β-Ga2O3 in C2/m, +2% uniaxial strain along [010], other dimensions held
functional: GW (G0W0 from r²SCAN)
calculated E_gap: 4.3 eV
measured: unstrained Ga2O3 (β, C2/m): band gap = 4.85 eV

Cu2AgI4 in P-42m, (001) in-plane biaxial strain of +2.4%
functional: HSE06
calculated E_gap: 0.0 eV

YCsSeTe in R3m
functional: PBE0
calculated E_gap: 2.8 eV

IrPt3Si2 in P-4m2
functional: HSE12s
calculated E_gap: 0.0 eV

AlBN2 in R3m, at 6 GPa
functional: WC
calculated E_gap: 3.1 eV

Hf3Te2SeH3I3 in Cm
functional: TASK
calculated E_gap: 2.3 eV

SnMgCuAgTe4 in I-4
functional: PBEsol
remark: doubtful: the gap is so narrow that the bands may be crossed or inverted
calculated E_gap: 0.0 eV

Rh2Zr2ZnMg in Imma
functional: HSEsol
calculated E_gap: 0.0 eV